First-principles data

Holes in HgZnO2 (R-3m) was studied in r2SCAN + SOC (remark: The undoped crystal's own electrons and holes change the coefficient by 10 μV/K or more up to 10¹⁸ per cm³ at 900 K, and the second set's often at heavier doping and lower temperature too. Those values hang on the gap, and on giving electrons and holes the same relaxation time. r2SCAN usually makes a gap too narrow. HSE06 gives these bands a gap of 2.28 eV), where its thermoelectric power (TEP) at 600 K with doping of 1e+18 per cubic centimetre equals 816 μV/K, its thermoelectric power (TEP) at 600 K with doping of 1e+19 per cubic centimetre equals 618 μV/K, its thermoelectric power (TEP) at 600 K with doping of 1e+20 per cubic centimetre equals 420 μV/K and its thermoelectric power (TEP) at 600 K with doping of 1e+21 per cubic centimetre equals 225 μV/K. Within HSE06, CB electrons in HoCuGe (P6_3/mmc) is found to have a thermoelectric power (TEP) at 600 K with doping of 1e+18 per cubic centimetre of -23 μV/K, a thermoelectric power (TEP) at 600 K with doping of 1e+19 per cubic centimetre of -23 μV/K, a thermoelectric power (TEP) at 600 K with doping of 1e+20 per cubic centimetre of -23 μV/K and a thermoelectric power (TEP) at 600 K with doping of 1e+21 per cubic centimetre of -25 μV/K. CB electrons in K3MnCrO8 (R3m) was studied in r2SCAN + SOC (remark: The undoped crystal's own electrons and holes change the coefficient by 10 μV/K or more up to 10¹⁸ per cm³ at 600 K and up to 10²⁰ at 900 K, and the second set's often at heavier doping and lower temperature too. Those values, of which some even have their sign reversed, hang on the gap, and on giving electrons and holes the same relaxation time. r2SCAN usually makes a gap too narrow. HSE06 gives these bands a gap of 2.05 eV; The electrons are so heavy that they may hop rather than move in bands, which the calculation assumes), where its thermoelectric power (TEP) at 600 K with doping of 1e+18 per cubic centimetre equals -728 μV/K, its thermoelectric power (TEP) at 600 K with doping of 1e+19 per cubic centimetre equals -657 μV/K, its thermoelectric power (TEP) at 600 K with doping of 1e+20 per cubic centimetre equals -460 μV/K and its thermoelectric power (TEP) at 600 K with doping of 1e+21 per cubic centimetre equals -259 μV/K. Holes in HgP2 (P63/mmc) was studied in HSE06 + SOC, where its thermoelectric power (TEP) at 600 K with doping of 1e+18 per cubic centimetre equals 5 μV/K, its thermoelectric power (TEP) at 600 K with doping of 1e+19 per cubic centimetre equals 223 μV/K, its thermoelectric power (TEP) at 600 K with doping of 1e+20 per cubic centimetre equals 123 μV/K and its thermoelectric power (TEP) at 600 K with doping of 1e+21 per cubic centimetre equals 110 μV/K.